Compound	Symmetry	Case	Method	DOS within ~0.4 eV of EF [states/eV per atom]
palladium platinum cobalt oxide (Pd2PtCo3O6)	C2/m	at 10 GPa	GGA-PBE	0.271